Calculated properties

With r²SCAN+rVV10, we obtain for the (1-11) surface plane of triclinic Au₃(BN₄O₁₂)(NO₂)₄(NO₃)₁₂ (P-1, No. 2) (remark: perhaps lowered by a distortion) a surface formation energy of 0.30 J/m2. Calculations on orthorhombic YSc₄Zr (Amm2, No. 38) with r2SCAN yield a B0 of 57 GPa. Calculations on tetragonal CaIrBe (P4/nmm, No. 129) with r²SCAN+rVV10 (remark: the magnetic order is undecided) yield a magnetic moment per atom of 0.03 Bohr magnetons per atom. With r2SCAN, we obtain for the (0001) surface plane of rhombohedral Nd₅Se₂S₂ (R-3m, No. 166) (remark: on (0001), with the saddle 0.23 eV below the gas) a r2SCAN activation energy for NH₃ dissociation from the gas phase of 0.00 eV. Calculations on the (10-1) surface plane of monoclinic CaLaAl₃O₇ (P2₁, No. 4) with r2SCAN yield an E_vac − E_VBM of 6.20 eV. With r2SCAN, we obtain for the (10-1) surface plane of triclinic Pr₃Re₂O₉ (P-1, No. 2) a surface formation energy of 1.16 J/m2. With r2SCAN, we obtain for the (120) surface of NpRuGa2 (P21/m) (remark: on (120), with the saddle 0.34 eV below the gas) a r2SCAN activation energy for H₂O dissociation from the gas phase of 0.00 eV. Calculations on monoclinic ZnMnSi₂O₆ (P2₁/c, No. 14) with r²SCAN+U yield a B0 of 99 GPa.